Relaxed structures from a DFT study of an O vacancy in amorphous In-Ga-Zn oxide (In:Ga:Zn = 2:1:2)

They can include metastable forms and reference structures, such as a clean host or a free molecule. Learned potentials proposed many of the starting structures, and made any amorphous part.

A periodic cell (Ga14In28O90Zn28, charge +2), relaxed in r2SCAN:
160
Lattice="12.817 0 0 0 12.817 0 0 0 12.817" pbc="T T T"
Zn 6.288 0.722 0.059
Ga 3.209 7.426 0.11
Zn 8.234 7.908 0.054
Ga 0.736 12.752 0.148
In 3.582 1.778 0.172
O 2.151 5.909 0.158
O 2.326 8.985 0.166
O 5.886 8.874 0.448
O 8.849 9.635 0.63
Zn 10.712 11 0.584
O 7.029 11.765 0.659
O 2.408 3.346 0.934
O 7.589 6.233 0.876
O 11.921 9.466 0.85
O 11.94 12.494 0.904
O 2.193 0.506 1.138
O 12.259 2.788 1.161
Zn 10.945 7.807 1.175
O 4.164 11.101 1.308
O 9.168 1.374 1.386
O 5.285 1.801 1.432
Zn 11.035 4.368 1.389
O 11.993 6.104 1.435
Ga 5.871 10.449 1.416
Zn 5.835 7.196 1.547
Zn 11.171 1.206 1.669
Zn 3.033 5.098 1.842
O 3.911 7.048 1.812
Zn 8.268 12.449 1.986
Ga 1.063 2.969 2.075
Ga 2.889 11.996 2.235
Ga 8.839 9.596 2.506
Zn 0.105 9.652 2.482
O 9.749 11.231 2.526
O 1.271 11.193 2.587
O 9.779 8.033 2.727
Ga 5.508 2.928 2.822
In 8.085 5.575 2.849
O 7.051 10.032 2.81
O 9.874 4.147 2.934
O 4.466 4.447 2.954
O 1.295 4.671 3.026
O 1.159 8.194 3.125
O 7.205 3.636 3.174
In 0.253 6.422 3.219
Zn 3.094 8.22 3.295
In 8.834 2.219 3.378
O 6.398 6.928 3.448
O 7.686 0.414 3.642
O 10.736 1.161 3.592
O 1.306 2.03 3.652
O 4.292 9.593 3.952
O 3.023 12.511 3.997
O 12.081 10.312 4.208
In 10.726 11.955 4.252
In 6.264 8.986 4.422
Ga 0.982 11.62 4.351
O 5.296 2.191 4.537
In 4.875 5.746 4.538
Zn 12.36 1.68 4.551
Zn 10.182 7.604 4.571
O 8.933 6.001 4.73
In 3.301 1.645 4.795
Zn 1.125 3.882 4.817
O 11.771 6.11 4.796
O 3.235 6.93 4.809
In 10.343 4.443 5.024
O 8.429 8.84 5.089
Ga 7.414 12.299 5.194
O 12.595 12.728 5.218
Zn 6.824 3.275 5.336
In 3.818 11.032 5.434
O 8.808 2.907 5.458
O 12.167 3.349 5.456
O 6.133 10.974 5.574
O 2.72 3.425 5.679
O 1.711 10.588 5.669
O 9.176 11.792 5.67
Zn 7.804 7.021 5.875
O 6.189 4.981 5.966
In 12.739 9.502 6.082
O 5.997 7.872 6.244
O 10.94 8.22 6.294
O 3.742 0.213 6.416
O 7.195 0.849 6.49
In 9.558 9.88 6.568
In 2.959 7.708 6.746
O 0.878 7.806 6.764
In 12.139 6.419 6.929
In 9.029 1.576 7.209
O 11.059 1.575 7.213
O 10.671 4.754 7.195
O 3.851 9.66 7.16
O 11.444 10.812 7.179
Zn 12.098 12.706 7.273
O 3.81 5.941 7.418
In 5.415 0.77 7.499
Ga 11.943 3.224 7.453
O 0.607 4.566 7.484
In 5.975 9.653 7.493
In 2.736 4.172 7.603
In 5.878 6.148 7.788
O 8.041 6.514 7.783
Zn 2.568 0.749 7.924
O 8.074 9.884 8.04
O 0.747 0.64 8.238
O 3.754 2.382 8.155
O 5.784 11.634 8.339
O 8.282 3.004 8.589
In 9.087 4.856 8.557
O 2.728 7.899 9.037
O 6.043 8.102 9.038
In 2.873 10.027 9.049
Zn 7.699 11.556 9.034
O 12.341 6.483 9.111
Zn 11.576 10.187 9.1
O 8.887 0.263 9.161
In 8.276 8.089 9.283
O 0.754 9.968 9.307
O 2.969 12.152 9.331
O 12.024 3.372 9.352
O 10.315 8.766 9.415
O 5.873 1.321 9.477
Ga 0.386 4.832 9.507
O 5.377 5.059 9.491
Zn 0.88 7.946 9.567
O 2.267 4.856 9.67
In 4.848 3.118 9.826
Zn 3.697 6.289 9.826
O 11.632 11.994 9.803
Zn 7.736 1.729 9.969
In 0.882 12.342 10.036
O 9.171 6.04 10.239
In 4.982 12.15 10.283
Ga 10.169 12.75 10.533
In 10.976 7.243 10.626
O 4.171 10.174 10.771
O 6.894 11.298 10.774
In 5.599 8.665 11.085
O 7.726 8.775 11.197
O 10.378 1.562 11.403
In 12.133 2.678 11.4
O 0.062 7.757 11.415
O 0.701 1.127 11.513
O 3.751 3.162 11.484
O 0.223 4.57 11.468
O 4.332 7.081 11.512
O 7.47 1.907 11.849
Zn 2.287 4.335 11.779
O 9.618 11.594 11.85
O 1.308 11.286 11.943
O 4.587 0.229 12.046
Ga 8.023 10.688 12.075
Zn 8.899 5.489 12.176
Zn 0.565 9.43 12.338
Zn 3.202 10.627 12.441
O 10.043 7.079 12.472
Ga 9.084 2.249 12.582
Zn 0.279 6.203 12.634
O 9.825 3.925 12.695

A periodic cell (Ga14In28O90Zn28, charge +2), relaxed in HSE06:
160
Lattice="12.817 0 0 0 12.817 0 0 0 12.817" pbc="T T T"
Zn 8.226 7.912 0.028
Zn 6.304 0.754 0.064
Ga 3.2 7.406 0.109
Ga 0.756 12.753 0.14
In 3.603 1.793 0.186
O 2.143 5.893 0.152
O 2.302 8.952 0.159
O 5.894 8.879 0.445
O 8.832 9.637 0.61
Zn 10.735 11.021 0.587
O 7.025 11.779 0.678
O 11.931 9.472 0.85
O 7.599 6.24 0.886
O 11.976 12.5 0.923
O 2.419 3.338 0.957
O 2.222 0.494 1.116
O 12.271 2.791 1.202
Zn 10.935 7.815 1.16
O 4.162 11.089 1.298
O 9.172 1.389 1.39
O 5.295 1.834 1.44
Zn 11.041 4.355 1.394
O 11.987 6.109 1.43
Ga 5.871 10.451 1.416
Zn 5.837 7.206 1.549
Zn 11.178 1.21 1.666
Zn 3.035 5.09 1.849
O 3.911 7.041 1.802
Zn 8.27 12.468 1.998
Ga 1.072 2.971 2.094
Ga 2.931 12.028 2.254
Zn 0.166 9.656 2.45
Ga 8.833 9.608 2.472
O 9.75 11.235 2.507
O 1.325 11.213 2.636
O 9.791 8.073 2.726
Ga 5.514 2.949 2.836
In 8.083 5.566 2.836
O 7.051 10.024 2.811
O 9.875 4.14 2.943
O 4.485 4.471 2.968
O 1.29 4.677 3.04
O 1.157 8.171 3.115
O 7.219 3.642 3.168
In 0.236 6.415 3.209
Zn 3.096 8.213 3.302
In 8.841 2.222 3.386
O 6.405 6.939 3.449
O 10.724 1.146 3.59
O 7.709 0.419 3.668
O 1.31 2.02 3.66
O 4.302 9.581 3.97
O 3.232 12.555 3.966
O 12.099 10.323 4.203
In 10.703 11.949 4.237
In 6.274 8.997 4.437
Ga 0.881 11.561 4.364
Zn 12.356 1.674 4.528
In 4.883 5.788 4.525
O 5.318 2.247 4.563
Zn 10.14 7.607 4.573
O 8.929 5.989 4.706
In 3.348 1.639 4.827
Zn 1.128 3.857 4.816
O 11.775 6.105 4.792
O 3.243 6.937 4.824
In 10.345 4.452 5.013
O 8.406 8.791 5.132
Ga 7.431 12.279 5.203
O 12.551 12.723 5.216
Zn 6.839 3.349 5.315
O 12.151 3.341 5.449
In 3.81 11.039 5.414
O 8.801 2.919 5.461
O 6.134 10.973 5.584
O 9.178 11.709 5.626
O 2.699 3.379 5.706
O 1.702 10.611 5.671
O 6.216 5.062 5.949
Zn 7.745 6.958 5.861
In 12.73 9.501 6.101
O 5.963 7.887 6.25
O 10.951 8.222 6.278
O 3.758 0.213 6.445
O 7.236 0.781 6.541
In 9.547 9.844 6.577
In 2.963 7.717 6.748
O 0.882 7.816 6.758
In 12.151 6.421 6.909
In 9.02 1.616 7.223
O 11.04 1.586 7.222
O 10.661 4.767 7.185
O 3.836 9.673 7.158
O 11.433 10.795 7.183
Zn 12.085 12.71 7.264
Ga 11.928 3.241 7.425
O 3.796 5.943 7.409
In 5.439 0.713 7.508
O 0.601 4.583 7.458
In 5.962 9.651 7.491
In 2.726 4.181 7.599
In 5.851 6.168 7.802
O 8.011 6.513 7.795
Zn 2.575 0.749 7.963
O 8.062 9.882 8.04
O 0.751 0.568 8.246
O 3.704 2.401 8.18
O 5.775 11.609 8.371
In 9.08 4.876 8.542
O 8.294 3.026 8.595
O 2.727 7.909 9.029
O 6.026 8.106 9.034
Zn 7.7 11.551 9.046
O 12.332 6.483 9.091
In 2.881 10.026 9.052
Zn 11.565 10.189 9.101
O 8.884 0.268 9.186
O 12.052 3.364 9.316
In 8.257 8.093 9.274
O 0.76 9.966 9.317
O 10.296 8.757 9.4
O 2.975 12.134 9.358
O 5.859 1.336 9.453
Ga 0.381 4.84 9.486
O 5.348 5.04 9.469
Zn 0.876 7.943 9.553
O 2.249 4.867 9.66
In 4.81 3.11 9.82
Zn 3.687 6.289 9.825
O 11.62 11.975 9.842
Zn 7.72 1.736 9.964
In 0.875 12.3 10.037
O 9.188 6.031 10.226
In 4.979 12.137 10.308
Ga 10.164 12.758 10.548
In 10.963 7.246 10.602
O 4.172 10.166 10.781
O 6.896 11.305 10.79
In 5.593 8.658 11.086
O 7.703 8.761 11.175
In 12.158 2.648 11.327
O 10.397 1.574 11.409
O 0.211 4.541 11.449
O 0.041 7.737 11.396
O 0.698 1.104 11.493
O 3.741 3.161 11.488
O 4.323 7.088 11.509
O 7.493 1.921 11.847
Zn 2.272 4.322 11.775
O 1.304 11.276 11.945
O 9.613 11.62 11.876
O 4.622 0.282 12.03
Ga 8.018 10.718 12.094
Zn 8.91 5.493 12.166
Zn 0.552 9.413 12.312
O 10.039 7.096 12.448
Zn 3.185 10.586 12.455
Ga 9.099 2.261 12.585
Zn 0.271 6.182 12.62
O 9.811 3.936 12.718
